Q: What does r2SCAN+rVV10 give for monoclinic Er₉Zr₂Co₂Ni₆Bi₁₁ [#5]?
A: The B_0 is 89 GPa.

Task: estimate the r2SCAN+rVV10 result for rhombohedral NaDyO₂ [#166].
Answer: formation enthalpy -3.1 eV per atom

Q: What does DFT (r2SCAN) give for a (010)-oriented monoclinic Pd₂GaGe surface [#11]?
A: The WF is 4.5 eV.

Q: What does DFT (r2SCAN) give for β-BaAlF₅?
A: The magnetization M is 0.0 Bohr magnetons per atom.

Q: What does r2SCAN+U give for monoclinic BiCuO₂ [#11]?
A: The D_calc is 7.40 g/cc and the decomposition energy (negative if stable) is 89 meV atom⁻¹.

Q: What does DFT (r2SCAN) give for rhombohedral La₆ThZr₇N₁₄ [#148]?
A: The volume per atom is 15 Å3/atom.

Q: What does DFT (r2SCAN) give for CdSiN2 [Pna21]?
A: The volume per atom is 12 Å3/atom.

Task: estimate the r2SCAN+rVV10 result for orthorhombic BiBeSiBO₆ [#29].
Answer: shear modulus 67 GPa and Young modulus 157 GPa

Task: estimate the r2SCAN+D4 result for a (213̄0)-oriented hexagonal BN surface [#186].
Answer: surface energy per unit area 2.9 J/m²

Q: What does DFT (r2SCAN) give for monoclinic CsNaGeSi₅As₆ [#11]?
A: The shear modulus is 18 GPa and the Young modulus is 45 GPa.

Q: What does DFT (r2SCAN) give for orthorhombic Co₄Pt₃ [#65]?
A: The B_0 is 228 GPa.

Q: What does DFT (r2SCAN) give for cubic ZrCu₄Cd [#216]?
A: The B_0 is 142 GPa.

Task: estimate the DFT (r2SCAN) result for Ta₆Co₁₆Si₇ G phase.
Answer: volume per atom 12 Å3/atom

Task: estimate the DFT (r2SCAN) result for trigonal Nb₂Mo₃Ni₇P₁₁S₂ [#156].
Answer: volume per atom 14 Å3/atom

Task: estimate the DFT (r2SCAN) result for Ti2Be2C3 [R-3m].
Answer: B_0 242 GPa

Task: estimate the DFT (r2SCAN) result for orthorhombic Zn₆As₃Br₂Cl [#24].
Answer: volume per atom 24 Å3/atom

Task: estimate the r2SCANh result for triclinic Sr₂₄MnNbW₆N₃₂ [#1].
Answer: calculated band gap E_g 1.6 eV

Q: What does r2SCAN+rVV10 give for triclinic C₆H₈O₂N₂S [#2]?
A: The formation enthalpy is -0.3 eV per atom.

Task: estimate the DFT (r2SCAN) result for tetragonal NaSr₄O₄F [#87].
Answer: D_calc 4.54 g/cc and cohesion energy 4.97 eV per atom

Task: estimate the r2SCAN+rVV10 result for monoclinic CsGaSe₂ [#12].
Answer: D_calc 4.49 g/cc, decomposition energy (negative if stable) 38 meV atom⁻¹ and cohesion energy 3.45 eV per atom

Q: What does r2SCAN0 give for triclinic Er₈BeAl₇O₂₄ [#1] (remark: 4f levels left out)?
A: The calculated band gap E_g is 2.9 eV.

Q: What does DFT (r2SCAN) give for rhombohedral CaHfN₂ [#166]?
A: The shear modulus is 141 GPa and the Young modulus is 337 GPa.

Q: What does DFT (r2SCAN) give for monoclinic Mg₃NiSi₄P₈ [#5] (remark: the magnetic order is undecided)?
A: The magnetization M is 0.1 Bohr magnetons per atom.

Task: estimate the G₀W₀@r2SCAN result for tetragonal KAgS [#129].
Answer: calculated E_g^G₀W₀ 2.00 eV